Computed values

r2SCAN+rVV10 gives the surface obtained from bare monoclinic HfO₂(1̄11) by removing 3.1 O per nm² and filling the vacated sites with S (surface unit cell of 1.31 nm²) a modification-induced vacuum level shift, measured against the potential deep inside the slab of 0.92 eV.

PBEsol ΔSCF on r2SCAN+rVV10 geometries gives a C atom (bonded to 3 H and Si; one of 4 alike) of intact adsorbed SiMe3(NHSiMe3) on bare C54-TiSi2(001) (coverage 0.64 per nm²) (remark: its lab check passed, but had no case like this; the thin slab distorts; the surface is metastable, as it has a lower form; a bond of the surface opens; the hole is probably overscreened in this small cell) a binding energy of the C 1s photoemission line (zero at the Fermi level, calibrated using one measured line) of 284.92 eV.

PBEsol on HSE06 geometries gives the model's only Ga atom bonded to three N in the GaN in a stack of GaN/SiO₂ heterostructure formed on the polar surfaces of GaN (remark: atoms' shifts narrowly missed their lab check; one small model of the interface) an initial-state Ga 2p binding-energy shift (relative to the mean line inside the GaN) of 0.74 eV.

ωB97M-V/SMD//B3LYP-D4 with 12 explicit outer waters plus a DLPNO-CCSD(T) correction found without them predicts that the aqueous equilibrium [In(C5H7O2)(H2O)4]²⁺ ⇌ [In(C5H7O2)(OH)(H2O)3]⁺ + H⁺ (ligand, in any protonation state: acetylacetonate) (remark: the same calculation in ωB97M-V/SMD missed its lab check; the method's mean absolute error on like measurements is 1.9 log units) has an acid ionization constant (pK_a) at 25 °C of 4.4.

PBEsol on rescaled r2SCAN geometries predicts that F trapped at a vacancy in Mo (Im-3m) (F next to 5 Mo) (remark: not checked against measurements) has a binding energy E_b between the vacancy and the F interstitial (zero-point vibrations omitted, positive if binding is favourable) of 3.44 eV and a vacancy trap binding energy for the fluorine interstitial (attraction positive, r2SCAN ZPVE included) of 3.48 eV.

scalar-relativistic r2SCAN predicts that an isolated system of one neutral lithium atom and one neutral krypton atom (ΔE = E_pair − ΣE_atom, lowest electronic state identified) (remark: not checked against measurements) has a potential energy of interaction with the atoms 1.4 Å apart of 8.111 eV, a potential energy of interaction with the atoms 1.5 Å apart of 5.570 eV, a potential energy of interaction with the atoms 1.6 Å apart of 3.817 eV, a potential energy of interaction with the atoms 1.8 Å apart of 1.799 eV, a potential energy of interaction with the atoms 2 Å apart of 0.871 eV and a potential energy of interaction with the atoms 2.2 Å apart of 0.450 eV.

rev-vdW-DF2//r2SCAN+rVV10 predicts that an inhibitor layer of 1,2-ethanedithiol (bound by ethanedithiol → C2H5S2* + H*, opening a bond of the surface) on amorphous SiO2 with 4.1 OH per nm² (1.45 nm² cell) (remark: r2SCAN+rVV10 missed its lab check on layers' densities and losses; one patch of a glass that a learned potential made; sensitive to the site; the slab has a lower form; this layer may not form) has a saturation packing density, limited by available sites or by a loss of over 1.3 eV in energy gain relative to the first molecule of 3.4 molecules per nm².

r2SCAN on r2SCAN+rVV10 geometries gives the reaction Si-N + H2S → Si-SH + H-N of one molecule with one Si-N bond in Si₃₆N₂₂C₂₈H₅₄ model of a-SiCN:H at 39 at% H (one typical site, d(Si–N) = 1.81 Å, ∠Si–N–Si = 109° and 123° to this bond, attacked Si coordination 1 H + 1 N + 2 C, leaving N coordination 3 Si) (remark: not checked against measurements; the glass is a bond-switching model; includes a lasting rearrangement of the glass) an energy of the molecular precursor state relative to the gas-phase molecule plus the empty glass of 0.33 eV.

PBEsol ΔSCF on HSE06 geometries predicts that an O atom (bonded to 1 Si at 1.53 Å; 0.0 Å from the defect's centre; 5.5 Å into the amorphous SiO2 from the interface) at an O dangling bond (backed by one Si) (charge -1; 5.5 Å into the amorphous SiO2 from the interface) in a stack of Si(001) with an overlayer of SiO₂ (model 3) (remark: atoms' shifts narrowly missed their lab check; one small model of the interface) has an O 1s core-electron binding energy shift (ΔCEBE), zeroed at the interior average of the amorphous SiO₂ film without the defect of -5.19 eV, an initial-state term of the O 1s XPS chemical shift, measured from the mean peak position within the amorphous SiO₂ layer of the model without the defect of -4.64 eV and a ΔBE(O 1s), final-state component, w.r.t. avg. BE inside defect-free a-SiO₂ of -0.55 eV.

optB88-vdW//rev-vdW-DF2 gives the decomposition of adsorbed SiH₂I₂ to adsorbed SiH₂I and adsorbed I on silicon-terminated CoSi₂(111) with 16.1 preadsorbed silicon atoms per square nanometer (1.12 nm² surface supercell) (remark: not checked against measurements) an energy change of the surface reaction, each species adsorbed on its own of -1.07 eV.

r2SCAN gives single-layer SnSe with the SnS-type structure (biaxial strain: +4%, starting geometry for relaxation: polar) (remark: not checked against measurements) an armchair 2D stress σ_ac (positive = tensile) of 0.97 N/m and a 2D membrane stress in the zigzag (ZZ) direction (+ tensile, − compressive) of 1.77 N/m.

scalar-relativistic Hartree-Fock gives an isolated system of one neutral sodium atom and one neutral krypton atom (CM-frame energies, classical scattering off the repulsive wall of the lowest electronic state found) (remark: not checked against measurements) a σ_m at 100 eV of 3.38 Å², a σ_m at 300 eV of 1.85 Å², a σ_m at 1000 eV of 0.910 Å² and a σ_m at 3000 eV of 0.409 Å².

r2SCAN (VASP) gives arsenic on an aluminum site at a coherent twin boundary (CTB) on (111) in Al (aluminium) (#225) (relative to the bulk site) (remark: not checked against measurements) an E_seg (hexagonal stacking, 0.0 Å from the fault midplane) of -0.083 eV, an E_seg (cubic stacking, 2.3 Å from the fault midplane) of -0.027 eV, an E_seg (cubic stacking, 4.6 Å from the fault midplane) of -0.021 eV and an E_seg (cubic stacking, 6.9 Å from the fault midplane) of -0.013 eV.

DLPNO-CCSD(T)/CBS//B3LYP-D4 plus ωB97M-V/SMD solvation predicts that the cleavage of the In–P bond by HCl in water for the In(OH)₂(H₂O)-PH₂ cluster model of InP (explicit solvation by 3 extra waters, 1 molar etchant in preassociated form, bond from metal to entering group formed first) (remark: this method missed its lab check; includes the metal's uptake of water; the metal may hold too few waters) has a ΔG of the reactant complex vs. separated reactants (25 °C) of -47.4 kJ mol⁻¹, a Gibbs free energy of the first transition state (In-Cl bond formation) relative to the separated reactants at 25 °C of -36.0 kJ mol⁻¹, a G(first intermediate) − G(separated reactants) at 25 °C (intermediate with the bond intact and a new non-water group on the metal) of -75.9 kJ mol⁻¹, a relative Gibbs energy of TS2 (hydrogen transfer, 25 °C, separated reactants as zero) of 18.8 kJ mol⁻¹, a relative Gibbs energy ΔG of INT2 (bond uncleaved, incoming non-water group bound to the metal, 25 °C, separated reactants as zero) of -41.2 kJ mol⁻¹ and a G(TS3, In-P breaking) − ΣG(isolated reactants) at 25 °C of -40.6 kJ mol⁻¹.

LDA predicts that lutetium-doped wurtzite GaN (8.33% of cation sites) ((0001)-oriented film at +2% biaxial strain, single Ga₄₄Lu₄N₄₈ special quasirandom structure, monodomain) (remark: the same calculation in r2SCAN+rVV10 missed its lab check) has a substrate-clamped piezoelectric constant d33,f in the out-of-plane direction of 4.63 pm/V.

PBEsol gives NiGe2 (Cmce) (r2SCAN structure, axes c < b < a) a product of bulk resistivity and electron mean free path for current along a, with constant mean free path of 21.5 ×10⁻¹⁶ Ω m², a ρ₀λ product along b (constant mean free path approximation) of 10.2 ×10⁻¹⁶ Ω m², a ρλ along the c axis at constant λ of 10.0 ×10⁻¹⁶ Ω m² and a ρ×λ figure of merit (constant mean free path, from the isotropic average of the conductivity tensor) of 12.3 ×10⁻¹⁶ Ω m².